Simulation summary

AlN:Be,O (rock salt, Be cation fraction 8.33%, O anion fraction 8.33%), zero pressure, one Al44Be4N44O4 SQS by DFT-PBEsol (remark: not checked against measurements) => a 4.029 Å
short-circuited Ru(0001)/Hf0.5Zr0.5O2(111)/Ru(0001) capacitor with a polar Pca2_1 film, 6 cation planes thick, ordered alloy, hcp Ru strained to fit the film, abrupt single-domain model, polarization counted from cubic fluorite, with Si in place of all the outermost cations at its top interface, polarized toward the top interface, at the interface that the polarization points toward by r2SCAN+rVV10 (remark: not checked against measurements; the film became distorted at an interface; the film reconstructed here) => interfacial O–Ru contact density (O in the film, Ru in the electrode) 11.0 per nm², shortest distance from a film oxygen atom to an electrode ruthenium atom 2.17 Å, mean contact distance between the film's oxygen and the electrode's ruthenium atoms 2.23 Å, interfacial Si–Ru contact density (Si in the film, Ru in the electrode) 13.3 per nm², shortest distance from a film silicon atom to an electrode ruthenium atom 2.41 Å, mean contact distance between the film's silicon and the electrode's ruthenium atoms 2.74 Å
alpha-Al2O3 (space group R-3c, No. 167), nitrogen substitutional on oxygen complexed with a carbon substitutional on aluminum (NO–CAl), charge -2, atom: Al with 5 O at 1.77 to 2.06 Å and 1 N at 2.10 Å, 2.1 Å from the defect by r2SCAN ΔSCF (remark: such values missed their lab check, which had only other elements) => change in aluminum 2p binding energy from its perfect-crystal value -0.66 eV, initial-state component of the aluminum 2p XPS chemical shift, referenced to the defect-free host -0.62 eV, ΔE_B(Al 2p) due to final-state effects (vs. the pristine host) -0.04 eV
MoBr on β-Mo2N(001) with both Mo and N atoms in the terminating layer by rev-vdW-DF2 => net QTAIM charge on the adsorbate -0.17 e, work function shift on adsorption at 1 adsorbate per 1.08 nm² 0.72 eV, largest harmonic frequency of the adsorbed species 294 cm-1
Zr-doped wurtzite AlN with Zr on 12.5% of cation sites and charge-compensating vacancies on 4.17% of cation sites, zero stress, single Al40Zr6N48 SQS, homogeneous polarization switching via the nonpolar h-BN-like phase by DFT (LDA) (remark: not checked against measurements) => transition-state energy for polarization switching, relative to the initial polar state 113.5 meV per formula unit, total energy change on polarization reversal with the dopant configuration frozen 6.0 meV per formula unit, P_s = ΔP/2 along the c axis 116.7 μC/cm2
the reaction Al(CH3CH(CH2)CH3)3Cl* + Ir(CO)3* → Al(CH3CH(CH2)CH3)2Cl* + Ir(CH3CH(CH2)CH3)(CO)3* on Al/Ir-terminated IrAl(110) by rev-vdW-DF2 (remark: the barrier may be far too high, as the path may not begin at the reactant's lowest pose; the path may not begin at the reactant's pose) => Al–C distance in the transition state, breaking bond 2.30 Å, d(C–Ir) at the transition state for the incipient bond 2.65 Å, magnitude of the imaginary frequency at the transition state in the rigid-slab approximation 366 cm-1, total net Bader charge of the adsorbed species in the TS geometry -1.50 e, ZPVE correction to the forward barrier height -0.07 eV
wet-etch step in which HCl in water breaks the Y-O bond of the Y2O3 cluster model Y(OH)F(H2O)-OY(OH)2(H2O), microsolvated by 3 additional H2O, c(preassociated etchant) = 1 mol/L, entering ligand first adds to the metal center by PBE0-D3(BJ)/SMD//B3LYP-D4 (remark: this method missed its lab check; the metal has fewer neighbors than in many solids, so may react far more easily than its film; the metal may hold too few waters; ωB97M-V's barriers on metals are below measured ones; forms with a further bridge, which can be much lower, were left out) => free energy of activation ΔG_act (25 °C, max. rise from reactants or any prior minimum) 40.0 kJ mol⁻¹, log10(k_Eyring/s⁻¹) per bond at 25 °C with 1 mol/L pre-associated etchant 5.8
tin on the boron site in freestanding monolayer h-BN by r2SCAN+rVV10 (remark: depends on the cell's size; a lower bound, as the guest's own compounds aren't counted; not checked against measurements) => E_f(q = 0), B-rich, μ_Sn = μ(α-Sn) 5.91 eV, E_f(q = 0), N-rich, μ_Sn = μ(α-Sn) 3.23 eV
L21 AgAuZn2, r2SCAN-optimized geometry by DFT-r2SCAN => Sharvin conductance per unit area through the (001) plane 0.883 ×10¹⁵ S/m², Sharvin conductance per unit area through the (110) plane 0.863 ×10¹⁵ S/m², Sharvin conductance per unit area through the (111) plane 0.895 ×10¹⁵ S/m²
4H-SiC (space group P63mc, No. 186), molybdenum interstitial defect (Mo_i), direction-averaged, 4H stacking, 1 × 10²⁰ uncharged defects per cm³ by HSE06 (partly with r2SCAN force constants) + T-matrix and Boltzmann transport (remark: the same calculation in r2SCAN missed its lab check; from a small supercell, whose images affect the defect strongly) => κ_lat at 300 K with defect-induced IFC changes alone (defect mass set to zero) 259 W/m-K
amorphous SiO2 with a methylated surface, used as a model of SiOCH, having 2.8 Si-CH3 and 1.4 OH per square nanometer, reaction Ru(tmm)(CO)3 → Ru(tmm)(CO)2* + CO (Ru(tmm)(CO)3 = tricarbonyl(trimethylenemethane)ruthenium) at a full inhibitor layer of butylphosphonic acid (bound by BuPO3H2 + OH* → PC4H10O3* + H2O; 0.7 per nm²), simulation cell cross-section 1.45 nm² by r2SCAN+rVV10 (remark: not checked against measurements; one patch of a glass that a learned potential made; the slab may have a lower form) => transition-state energy referenced to the reactants at infinite separation 1.30 eV, activation barrier relative to the adsorbed state 1.90 eV, ΔE_TS, inhibited minus uninhibited surface, each at its best site 0.10 eV, ΔE_r for forming the adsorbed products from the non-interacting reactants 1.22 eV, E(separated products) − E(separated reactants) 1.39 eV
gas-phase electron-impact dissociative ionization e + Pd(OAc)2 → Pd(OAc)⁺ + OAc + 2e by r2SCAN-D4//ωB97X-D3(BJ) (remark: not checked against measurements) => thermochemical threshold at 0 K 11.88 eV